Simulation summary

When the reaction CH3CNHCH3* → CH3CNHCH2* + H* on Ru(0001) is calculated with harmonic transition-state theory on optB88-vdW//rev-vdW-DF2 (remark: the same calculation in rev-vdW-DF2 missed its lab check on barriers), the log10 of the forward rate constant in s⁻¹ at 200 °C is 4.9, the log10 of the forward rate constant in s⁻¹ at 300 °C is 6.2, the log10 of the forward rate constant in s⁻¹ at 400 °C is 7.2 and the lg(k_rev/s⁻¹) at 300 °C, site-normalised, unit coverages is 5.7.

When the reaction O-[C4H12NSi]* + CoCp2 → O-Co(C5H5)* + [C4H12NSi]C5H5 (CoCp2 = bis(cyclopentadienyl)cobalt) at a full inhibitor layer of bis(dimethylamino)dimethylsilane (bound by SiMe2(NMe2)2 + H* → SiC4H12N* + C2H7N; 2.1 per nm²), less one molecule per cell, on amorphous SiO2 surface with an OH density of 4.1 nm⁻² (1.45 nm² surface unit cell, gas-phase pressure of 10 Pa) is calculated with transition-state theory on rev-vdW-DF2//r2SCAN+rVV10 (remark: not checked against measurements; from a constrained structure, not a true saddle; one patch of a glass that a learned potential made; the final products' energy is unknown; the reference layer relaxed to a lower form; the slab has a lower form; with estimated vibrations), the log₁₀ of the net reaction rate per surface site (s⁻¹) at 150 °C, side reactions ignored is -33.3, the log₁₀ of the net reaction rate per surface site (s⁻¹) at 250 °C, side reactions ignored is -27.1 and the log₁₀ of the net reaction rate per surface site (s⁻¹) at 350 °C, side reactions ignored is -22.9.

We ran r²SCAN on Cu on Ir's site at the top of the slip by 1/6[11-2] on (111) in Ir in Fm-3m (remark: not checked against measurements) and found that its ΔE_seg (site adjacent to the fault plane, nearest position, negative = segregation favored) is -0.188 eV and its Δγ per 1% of sites (dilute random solution estimate) is -7.3 mJ/m².

We ran ωB97M-V//r2SCAN+rVV10 on the reaction Si3H8(g) + H* → SiH3* + Si2H6(g) (exchange with a surface group; the molecule's Si atom gives one of its own H atoms to the leaving group, and takes the surface's) at a surface Ge atom next to Ge on H-covered Si(001)-2×1 (2.36 nm² cell) (remark: not checked against measurements) and found that its pre-reaction adsorption energy, negative when bound is -0.61 eV, its ΔE_rxn from the separated reactants to the separated products is -0.41 eV, its pre-desorption reaction energy, from separated reactants to adsorbed products is -0.75 eV and its desorption energy of the gas-phase product is 0.33 eV.

We ran ωB97M-V/SMD//B3LYP-D4 on the first transition state in the aqueous cleavage of the Si-N bond of SiCl(OH)2-NHSiH3 (a cluster model of nitride with leftover Cl) by HF with H3O⁺ (3 further explicit waters, etchant at 1 mol/L, its parts already together, associative path; at this point: Si-F forms) and found that its Si-N WBO (bond to leaving group) is 0.54, its IAO atomic charge at the Si centre is 1.73 e, its charge of the departing N atom in the intrinsic atomic orbital basis is -0.94 e and its Wiberg bond order (WBO) of the forming silicon–fluorine bond is 0.13.

When P63mc 4H-SiC with 2.78% Ga occupancy of the C sublattice (1.3×10²¹ cm⁻³) (periodic supercell, dopant charge state q = 0, h site next to 4 Si, undoped r2SCAN cell parameters, site point group 3m, SOC not included) is calculated with HSE06 on r2SCAN geometries (remark: not checked against measurements; another form is close in energy, and other methods may prefer it), the magnetic moment per dopant atom is 1 μ_B, the atom-resolved magnetic moment M(Ga) is 0.24 μ_B and the magnetic moment on the neighbours of Ga is 0.19 μ_B.

We ran r²SCAN on aluminum at the coincidence-site-lattice interface between copper (111) and tantalum-terminated rock-salt TaN(111) (1 solute per 0.72 nm², 13:9 surface unit cell match, twist angle 13.9°, TaN strain -2.3% and -2.3%) (remark: this method missed its lab check; an idealized interface, with no sites tried inside the TaN; the partner has distorted; the conductor would break within itself first) and found that its solute-induced change in the work of separation per solute atom in the Rice-Wang model, solute on the TaN side after fracture (negative = embrittling) is 0.47 eV and its solute-induced change in the work of separation per unit area, with the solute left on the TaN fracture surface is 0.10 J m-2.

When the B_Zr defect in monoclinic ZrO2 (orientationally averaged, 1×10²⁰ cm⁻³ defects in the -1 charge state, B displaced on relaxation into an interstitial–vacancy-like pair, without phonon–carrier scattering) is calculated with HSE06 (partly with r2SCAN force constants) + T-matrix and Boltzmann transport (remark: the same calculation in r2SCAN missed its lab check on dopants that give free carriers; the defect's scattering is probably a little low; the host's anharmonic force constants fit less well than usual), the LTC at 300 K with the defect modelled solely by changes in interatomic force constants is 8.46 W/mK.